Computed values

Within r2SCAN, intermetallic Ti2In5 [Cmmm, orthorhombic] is found to have a ΔEf of -0.17 eV per atom.
RaHgTeS [Cmc2_1, orthorhombic] was studied in vdW-DF-cx, where its ΔEf equals -1.05 eV per atom.
K2MoO3S [C2/m, monoclinic] was studied in r2SCAN+rVV10, where its ΔEf equals -2.01 eV per atom.
NdV2O6(IO3) [Pbcm, orthorhombic] was studied in r2SCAN, where its ΔEf equals -2.24 eV per atom.
Li19Cu6Cl17 [Cmmm] was studied in optB86b-vdW, where its ΔEf equals -1.61 eV per atom.
Within r2SCAN, HfAu4 [C2/c] is found to have a ΔEf of -0.39 eV per atom.
potassium sodium magnesium phosphide (KNa2MgP) [P4/nmm, tetragonal] was studied in r2SCAN, where its ΔEf equals -0.45 eV per atom.
intermetallic Sc2MgRu [P4/mmm, tetragonal] was studied in r2SCAN, where its ΔEf equals -0.42 eV per atom.
palladium indium sulfide (Pd4In2S) [P4/mmm, tetragonal] was studied in r2SCAN, where its ΔEf equals -0.34 eV per atom.
intermetallic Ti7Ru4Cu4 [I4/mmm, tetragonal] was studied in PBE, where its ΔEf equals -0.46 eV per atom.
cesium auride (CsAu) [Pnma, orthorhombic] was studied in r2SCAN+rVV10, where its ΔEf equals -0.32 eV per atom.
Within r2SCAN, Li2LaCd [Fm-3m] is found to have a ΔEf of -0.12 eV per atom.
chromium(VI) oxide (CrO3) [Ama2, orthorhombic] was studied in r2SCAN+rVV10, where its ΔEf equals -1.66 eV per atom. Measurements on CrO3 (Ama2) find a formation enthalpy of -578 kJ/mol (298 K).
Within r2SCAN, lanthanum copper oxyselenide (LaCuOSe) [P4/nmm, tetragonal] is found to have a ΔEf of -2.22 eV per atom.
Y2Ti3MoO12 [P21/c] was studied in r2SCAN, where its ΔEf equals -3.28 eV per atom.
intermetallic Lu2Y3In3 [P6_3/mcm, hexagonal] was studied in r2SCAN, where its ΔEf equals -0.52 eV per atom.
Within r2SCAN, strontium yttrium boride (SrYB4) [P6/mmm, hexagonal] is found to have a ΔEf of -0.26 eV per atom.
intermetallic U2NiGa6 [Fm-3m, cubic] was studied in r2SCAN, where its ΔEf equals -0.45 eV per atom.
Ti3N2H [R3m, rhombohedral] was studied in PBEsol, where its ΔEf equals -1.51 eV per atom.
Within r2SCAN, L12 Pt3In is found to have a ΔEf of -0.43 eV per atom.
Within r2SCAN, lead mercury oxide (PbHgO3) [R-3c, rhombohedral] is found to have a ΔEf of -0.71 eV per atom.
Within r2SCAN, YAgSe2 [P212121] is found to have a ΔEf of -1.43 eV per atom.
titanium iridium boride (Ti3IrB4) [Pmmm, orthorhombic] was studied in r2SCAN, where its ΔEf equals -1.07 eV per atom.
Within r2SCAN, rubidium gallium tin oxide (RbGaSn2O6) [C2/m, monoclinic] is found to have a ΔEf of -1.91 eV per atom.
Within r2SCAN, lithium copper phosphide (Li2CuP) [P6_3/mmc, hexagonal] is found to have a ΔEf of -0.64 eV per atom.
lithium radium fluoride (LiRaF3) [P6_3/mmc, hexagonal] was studied in r2SCAN, where its ΔEf equals -3.73 eV per atom.
intermetallic MgCuSn [P4_2/mmc, tetragonal] was studied in r2SCAN, where its ΔEf equals -0.06 eV per atom.
Within r2SCAN+rVV10, K2Cu2Te5 [Cmcm] is found to have a ΔEf of -0.51 eV per atom.
Within r2SCAN, scandium platinum hydride (ScPt3H) [Pm-3m, cubic] is found to have a ΔEf of -0.79 eV per atom.
Within r2SCAN, Rh4InAs3 [Imm2] is found to have a ΔEf of -0.55 eV per atom.
lanthanum antimonide (La3Sb) [Pm-3m, cubic] was studied in r2SCAN+rVV10, where its ΔEf equals -0.75 eV per atom.
potassium rhodium phosphide (KRh2P2) [I4/mmm, tetragonal] was studied in r2SCAN, where its ΔEf equals -0.85 eV per atom.